DFT results

| Formula | Case | Method | Remark | Exit angle of the reflected Ar (from the normal) [degrees] | Scattering angle of the reflected Ar (from its incident direction) [degrees] |
|---|---|---|---|---|---|
| hydroxylated α-cristobalite SiO2(101) surface (4.9 ≡Si–OH per nm²) with HCl added at 2.5 per nm² | one impact of a neutral 25 eV Ar atom, incident along the normal, on a line that passes 1.64 Å from O 0.3 Å below the top and 1.97 Å from H at the top, slab at 0 K | r2SCAN molecular dynamics | not checked against measurements; one trajectory, not a mean | 50 | 130 |